Calculated properties

r²SCAN predicts that Mn4CuAl5(110) [P4/mmm] (3.9 Å film) has a DOS within ~0.2 eV of EF of 0.543 states/eV per atom, a spin polarization around the Fermi energy of -36.57 % and a largest on-site spin moment of 3.896 μ_B.
HSE06 predicts that Ir4Cu(101) [I4/m] (9.6 Å film) (remark: doubtful: it includes the strain energy of another functional's geometry) has a surface energy of 3.00 J/m².